Computed values

1. tetragonal CaAgCoAs2(100) surface [I-4m2, No. 119], film 6.2 angstroms in thickness: PBEsol surface formation energy 0.81 J/m2
2. wurtzite InN [P63mc], (10-10) surface, 15.5 Å film: r²SCAN E_vac − E_VBM 5.23 eV
3. Mg3Zn2O5 [C2/m]: r²SCAN (remark: doubtful) directionally averaged hole effective mass (harmonic mean) 1.496 m_e
4. zinc-blende GaN [F-43m], (110) surface, 9.5 Å film: HSE06@PBE calculated lowest direct bandgap 2.811 eV; vs expt.: bulk GaN (zincblende, F-43m): band gap 3.3 eV (0 K)
5. hexagonal In2Bi [P63/mmc, No. 194], neutral Bi vacancy (V_Bi), 36 atoms/cell: LDA mean radial displacement of the defect's first coordination shell (positive outward) -0.091 angstrom, greatest distance moved by any host atom 0.213 angstrom
6. HfZrTi2Si8 [Cm], Ta substituting for Ti, 1 in 4: r²SCAN substitutional energy 0.81 eV
7. orthorhombic Sr2PdO3(100) surface [Immm, No. 71], film 3.6 angstroms in thickness: r²SCAN E_vac − E_CBM 0.91 eV
8. CuAu-ordered InAlAs2 [P-4m2], neutral Al-on-As antisite, 32-atom cell: vdW-DF2 (remark: doubtful) net spin magnetic moment per cell 0.136 μB, largest on-site spin moment 0.039 μB
9. Heusler MnCo2Si [Fm-3m], (110) surface, 7.9 Å film: PBEsol work function 4.90 eV
10. rhombohedral VS2O8 [R3, No. 146], neutral Li at an interstitial site (Li_i), 33 atoms/cell: PBEsol+U net spin magnetic moment per cell 4.001 μB, largest on-site spin moment 1.683 μB
11. CsNa2BO3, (100) surface slab, thickness ~9 Å, Se replacing the outermost O atoms: PBE E_vac − E_CBM 1.69 eV
12. tetragonal PdNiAu2(110) surface [P4/mmm, No. 123], film 8.3 angstroms in thickness: PBE work function 5.17 eV
13. Zn2SSe [Cm]: PBEsol smallest interatomic separation 2.316 angstrom
14. trigonal Pt2CuAl6 [P-3m1, No. 164]: AM05 average DOS within approximately ±0.4 eV of the Fermi level 0.333 states/eV per atom
15. Ag2O, (111) film, about 11 Å thick: HSE06+D3(BJ) calculated E_gap 1.50 eV
16. TiAlO3 [R-3], Pb substituting for Ti, 1 in 8: PBE substitutional energy 5.38 eV
17. tetragonal Cu2ZnGeSe4 [I-4, No. 82], neutral Ge vacancy (V_Ge), 32-atom cell, μ_i = μ_i(pure element): AM05 (remark: doubtful: it includes the strain energy of another functional's geometry) defect formation energy 1.70 eV
18. gamma-SnF2, Sn-site In (In_Sn), 1/8 substitution: LDA calculated maximum gap around the Fermi energy 1.636 eV, calculated energy gap between occupied and unoccupied states 0.196 eV
19. rhombohedral BiAlO3(11-20) surface [R3c, No. 161], film 10.7 angstroms in thickness: r²SCAN E_vac − E_CBM 3.50 eV
20. rhombohedral NaInSe2 [R-3m, No. 166], Se-site As (As_Se), 1/14 substitution: PBEsol substitutional energy 2.17 eV
21. BaAgO2, (001) surface slab, thickness ≈ 9 Å, indices referred to the ordered cell, Mg substituted for the outermost Ba: HSEsol calculated lowest direct bandgap 1.891 eV
22. monoclinic Pb4SeSTe2 [P2/m, No. 10]: PBEsol ρ 8.255 g/cm^3, ⟨d_NN⟩ 3.054 angstrom, mean interatomic distance between selenium and its 6 nearest neighbouring atoms 3.044 angstrom, mean interatomic distance between sulfur and its 6 nearest neighbouring atoms 3.000 angstrom
23. cubic CoCuAl [F-43m, No. 216]: EAM (force field) (remark: without LO-TO splitting) ω_max(Γ) 265 1/cm
24. Ag, (0001) surface slab, thickness ~14 Å, Rh replacing the outermost Ag atoms: PW91 (remark: doubtful) net magnetic moment μ 0.23 μ_B/atom
25. trigonal Ba2SrSi6(11-20) surface [P-3m1, No. 164], film 8.0 angstroms in thickness: PBEsol ⟨d_NN⟩ 2.711 angstrom, film thickness measured between the outermost atomic centers 6.674 angstrom, smallest interatomic separation 2.347 angstrom
26. rhombohedral Ge3Si3C2 [R3m, No. 160], neutral Si-on-Ge antisite (Si_Ge) (next to 4 Si), 32-atom cell, μ_i = μ_i(pure element): LDA (remark: doubtful: it includes the strain energy of another functional's geometry) defect formation energy -0.19 eV
27. trigonal NbMoS3Se [P3m1, No. 156]: PBE+D3(BJ) enthalpy of formation -1.00 eV per atom
28. GeSiO4 [P21], (100) surface, 4.3 Å film: HSE06@PBE E_vac − E_VBM 9.72 eV
29. tetragonal NbMoV8Si6 [I-42m, No. 121]: PBEsol average DOS within approximately ±0.4 eV of the Fermi level 0.717 states/eV per atom, alloy formation enthalpy from the I4/mcm parent compounds NbV4Si3 and MoV4Si3 -3.536 meV per atom
30. rhombohedral K4SeTe(11-20) surface [R-3m, No. 166], film 5.6 angstroms in thickness: PBEsol+D3(BJ) E_vac − E_VBM 3.61 eV
31. trigonal NbW2Mo3C6 [P3m1, No. 156]: r²SCAN enthalpy of formation -0.22 eV per atom
32. orthorhombic In2SeS [Pmn21, No. 31]: BLYP+D3 calculated E_gap 1.25 eV